Calculated properties

rev-vdW-DF2 run on SiCl2/Si-terminated CoSi2(111) with an O precoverage of 10.8 nm⁻², surface cell area 1.12 nm² (remark: the surface itself rearranges; the layer rearranges into a lower form than its reference; an adsorbed state may be short-lived; the layer has a lower arrangement that the search missed; may include a further rebuilding of the surface) finished: shortest bond from adsorbate Cl to surface Si = 2.21 Å, shortest bond from adsorbate Si to surface Co = 2.21 Å, shortest bond from adsorbate Si to surface Si = 2.39 Å, longest Cl-Si bond length within the adsorbate = 2.51 Å
rev-vdW-DF2 run on atomic Cl adsorbed on Ni/Si-terminated NiSi(111) precovered with 6.9 Cl per nm², 1.16 nm² cell (remark: the layer rearranges into a higher form than its reference, and a lower one may exist) finished: shortest bond from adsorbate Cl to surface Si = 2.07 Å